GGA-PBEsol run on Mg4H7F in Amm2, orthorhombic, uniaxial strain ε = -1% along [010] finished: largest H–ligand distance in the first coordination shell = 1.966 Å, average lateral strain = 0.101 %
GGA-PBE run on H2YGaO4 in Pm, -1% biaxial strain in the (001) plane finished: largest H–ligand distance in the first coordination shell = 1.024 Å, out-of-plane strain ε_⊥ for the (001) orientation = 0.863 %
GGA-PBEsol run on HFeS2 in Cmcm, at 12 GPa (remark: doubtful) finished: largest H–ligand distance in the first coordination shell = 1.574 Å, relative change in volume ΔV/V_0 = -8.510 %
GGA-PBEsol run on HFeO2 in P-1, triclinic, at 4 GPa finished: largest H–ligand distance in the first coordination shell = 1.201 Å, relative change in volume ΔV/V_0 = -2.542 %
GGA-PBEsol run on TaVH in Cm, +1% biaxial strain in the (001) plane finished: largest H–ligand distance in the first coordination shell = 1.959 Å, out-of-plane strain ε_⊥ for the (001) orientation = -1.592 %
GGA-PBEsol run on CaMg3H8 (calcium magnesium hydride) in Immm, orthorhombic, at 3 GPa finished: largest H–ligand distance in the first coordination shell = 2.313 Å, relative change in volume ΔV/V_0 = -5.821 %
GGA-PBEsol run on MgHgH3F in Amm2 finished: largest H–ligand distance in the first coordination shell = 2.068 Å
PBE+D3(BJ) run on SrH4O3 in Pmc21, +0.8% biaxial strain in the (100) plane finished: largest H–ligand distance in the first coordination shell = 1.016 Å, out-of-plane strain ε_⊥ for the (100) orientation = -0.480 %
r²SCAN run on HCoSe2 in Cmcm, orthorhombic, at 5 GPa finished: largest H–ligand distance in the first coordination shell = 1.720 Å, relative change in volume ΔV/V_0 = -5.108 %
GGA-PBEsol run on InCuH2O2 in C2, monoclinic, at 12 GPa finished: largest H–ligand distance in the first coordination shell = 1.004 Å, relative change in volume ΔV/V_0 = -18.31 %